Calculated properties

r2SCAN+U predicts that Al2MnO4 spinel has a V_zz(Mn) of 0.00 ×10²¹ V/m², a V_zz(Al) of -1.19 ×10²¹ V/m², an asymmetry parameter of the electric field gradient at Al of 0.00, an abs(C_Q) for Al of 4.23 MHz, a max. NQR freq. (Al) of 1.27 MHz and a V_zz(O) of -1.12 ×10²¹ V/m².
r²SCAN predicts that trigonal AgSbTeO6 (P-31c, #163) has an electron effective mass for density of states calculations of 0.35 m₀, a N_c at 300 K of 5.2e+18 per cm³, an E_CB2 − E_CB1 of 0.98 eV, a hole effective mass of 1.8 m₀, a density of states effective mass of holes of 12 m₀ and an effective density of states at the valence band edge at 300 K of 1e+21 per cm³.